Calculated properties

YScAl2N4 (Cmmm, #65) was studied in PET-OMat-S (machine-learned potential) (remark: doubtful: the cell and its end members may not have kept one structure), where its energy of mixing from YSc3N4 and YAl3N4 in the Cmmm structure equals 158.1 meV/atom.
YSc2AlN4 (P2/m, #10) was studied in DFT-PBEsol (remark: doubtful: the cell and its end members may not have kept one structure), where its energy of mixing from YSc3N4 and YAl3N4 in the Cmmm structure equals 74.50 meV/atom.